Calculated properties

Formula  Space group  Functional  Bulk modulus K [GPa]
CsRbF2  P4/mmm  PBEsol  27
cubic AlRu2Nb  #225  PET-OMAD-S (machine-learned potential)  230